La3Pd4 in P21/m by N12 -> density of electronic states g(E) within roughly 0.4 eV on either side of the Fermi level 0.690 states/eV per atom
LaY2Ni4Zn2 in C2/m, Sc on the Y site, 1 in 8 by r2SCAN -> density of electronic states g(E) within roughly 0.4 eV on either side of the Fermi level 0.658 states/eV per atom
ordered La4As2.5P0.5 in I-4, Sb on the As site (site 2 of 2), 20% Sb by r²SCAN+SOC -> density of electronic states g(E) within roughly 0.4 eV on either side of the Fermi level 0.773 states/eV per atom
Ti2CN in P-1, neutral N-on-C antisite (site 1 of 2), 24-atom cell by r2SCAN -> density of electronic states g(E) within roughly 0.4 eV on either side of the Fermi level 0.330 states/eV per atom
ordered InP0.5As0.5 in P3m1, neutral In vacancy defect, 36-atom cell by r2SCAN -> density of electronic states g(E) within roughly 0.4 eV on either side of the Fermi level 0.394 states/eV per atom
Zr4Ru in I4/m, neutral Ru on the Zr site, 25-atom cell by HSE06 -> density of electronic states g(E) within roughly 0.4 eV on either side of the Fermi level 0.748 states/eV per atom
V2ReMoS8 in Pmm2 by vdW-DF-cx -> density of electronic states g(E) within roughly 0.4 eV on either side of the Fermi level 0.305 states/eV per atom
Au3Ag2In3 in P63/mcm, Zn on the Ag site, 1 in 8 by PBEsol -> density of electronic states g(E) within roughly 0.4 eV on either side of the Fermi level 0.284 states/eV per atom
V7Pd in I4/mmm, neutral vanadium vacancy defect (next to 2 Pd and 12 V), 32-atom cell by r²SCAN-L -> density of electronic states g(E) within roughly 0.4 eV on either side of the Fermi level 1.195 states/eV per atom
HfN in P63/mmc by r²SCAN-L -> density of electronic states g(E) within roughly 0.4 eV on either side of the Fermi level 0.246 states/eV per atom
Mo3Ru in Pm-3n, neutral Mo vacancy, 32-atom cell by TM -> density of electronic states g(E) within roughly 0.4 eV on either side of the Fermi level 1.031 states/eV per atom
SrNi2Si2 in I4/mmm, neutral Sr vacancy defect, 25-atom cell by r2SCAN -> density of electronic states g(E) within roughly 0.4 eV on either side of the Fermi level 0.564 states/eV per atom
YZr2Pt9 in P4/mmm, Hf on the Zr site, 1 in 4 by HISS -> density of electronic states g(E) within roughly 0.4 eV on either side of the Fermi level 0.272 states/eV per atom
Mo2CoAl9 in P1, neutral Al vacancy (site 5 of 5), 36-atom cell by HSE06 -> density of electronic states g(E) within roughly 0.4 eV on either side of the Fermi level 0.369 states/eV per atom
Sc6Ga2O in Fm-3m, neutral Ga-on-Sc antisite, 36-atom cell by r²SCAN+D3(BJ) -> density of electronic states g(E) within roughly 0.4 eV on either side of the Fermi level 0.912 states/eV per atom
SrLa3Al8 in Cm, neutral La vacancy defect (next to 12 Al, 1 La and 3 Sr), 36-atom cell by PBEsol -> density of electronic states g(E) within roughly 0.4 eV on either side of the Fermi level 0.559 states/eV per atom
L12 Ni3Ge in Pm-3m, Sb substituting for Ni, 4.17% Sb by OFR2 -> density of electronic states g(E) within roughly 0.4 eV on either side of the Fermi level 0.645 states/eV per atom
SrAg5Se4 in Immm, neutral Se vacancy defect (6-fold site), 30-atom cell by PBEsol -> density of electronic states g(E) within roughly 0.4 eV on either side of the Fermi level 0.423 states/eV per atom
Ti6RuCu5 in Cm, neutral Ti vacancy defect (site 3 of 4), 36-atom cell by r2SCAN -> density of electronic states g(E) within roughly 0.4 eV on either side of the Fermi level 0.802 states/eV per atom
Ta3Fe in Pm-3n by PBEsol -> density of electronic states g(E) within roughly 0.4 eV on either side of the Fermi level 0.746 states/eV per atom
Y2PdGa in P21/m by r²SCAN+SOC -> density of electronic states g(E) within roughly 0.4 eV on either side of the Fermi level 0.614 states/eV per atom
La2RuAgC in P4/mmm, Mg on the Ag site, 1 in 6 by PBEsol -> density of electronic states g(E) within roughly 0.4 eV on either side of the Fermi level 0.543 states/eV per atom
Ti2GaC MAX phase, N on the C site, 1 in 8 by r²SCAN+D3(BJ)-ATM -> density of electronic states g(E) within roughly 0.4 eV on either side of the Fermi level 0.347 states/eV per atom
LaNi4Cu in P-6m2 by r²SCAN+rVV10 -> density of electronic states g(E) within roughly 0.4 eV on either side of the Fermi level 0.770 states/eV per atom, spin polarization near the Fermi level -43.18 %, highest spin magnetic moment among all atomic sites 0.337 Bohr magnetons
rutile-type iridium oxide, Sr on the Ir site, 1 in 8 by r2SCAN -> density of electronic states g(E) within roughly 0.4 eV on either side of the Fermi level 0.546 states/eV per atom
MnFe2Co4Pd2 in P3m1, Ni on the Pd site (site 2 of 2), 25% Ni by PBEsol+SOC -> density of electronic states g(E) within roughly 0.4 eV on either side of the Fermi level 1.198 states/eV per atom, total magnetization of the cell 32.19 Bohr magnetons, highest spin magnetic moment among all atomic sites 2.974 Bohr magnetons, largest absolute orbital contribution to an atom's magnetic moment 0.102 Bohr magnetons
UOs2Si2 in C2/m by SOGGA -> density of electronic states g(E) within roughly 0.4 eV on either side of the Fermi level 1.169 states/eV per atom, highest spin magnetic moment among all atomic sites 1.381 Bohr magnetons
Sr2Pt4NiGe3 in P-4m2, Ga on the Pt site (site 2 of 3), 6.25% Ga by HSE06 -> density of electronic states g(E) within roughly 0.4 eV on either side of the Fermi level 0.459 states/eV per atom
PtGaSi in F-43m, neutral Si on the Ga site, 48-atom cell by MS-PBEl (remark: doubtful) -> density of electronic states g(E) within roughly 0.4 eV on either side of the Fermi level 0.368 states/eV per atom
Y8As4PSe3 in R-3m, neutral Se-on-As antisite (site 2 of 2), 32-atom cell by r2SCAN -> density of electronic states g(E) within roughly 0.4 eV on either side of the Fermi level 0.308 states/eV per atom
MgIn5O8 in F-43m by r²SCAN+D3(BJ) -> density of electronic states g(E) within roughly 0.4 eV on either side of the Fermi level 0.077 states/eV per atom
Pd2Si (palladium silicide) in Fm-3m by r²SCAN+SOC -> density of electronic states g(E) within roughly 0.4 eV on either side of the Fermi level 0.436 states/eV per atom